formula	space group	system	functional	result
LaTiFe4Si4	C2/m	-	PBE	volume per atom 14.6 Å^3/atom
AuAsSSe	R3m	under 3 GPa	PBEsol	calculated Eg^dir 1.370 eV